First-principles data

v2-sregTM run on Co3IrTi2 in Pmn21 finished: density of states within about 0.4 eV of the Fermi level = 0.907 states/eV per atom
DFT-PBEsol run on HfP6Y5 in C2/m finished: elastic Debye temperature = 430.2 K